According to r2SCAN ΔSCF on r2SCAN+rVV10 geometries, a surface Hf atom (bonded to 6 O, and to N of the adsorbate; 0.8 Å below the adsorbate-free surface's top heavy atom) beside intact adsorbed SiMe3(NMe2) on pristine monoclinic HfO2(-111) (coverage 0.76 × 10¹⁴ cm⁻²) (remark: its lab check passed, but had no case like this; less sure for a transition metal in a compound) has a Hf 4f7/2 BE shift from the substrate signal of -0.12 eV, an initial-state component of the Hf 4f7/2 binding energy shift with respect to the substrate line of -0.16 eV and a final-state relaxation term in BE(Hf 4f7/2) − BE(substrate Hf 4f7/2) of 0.04 eV.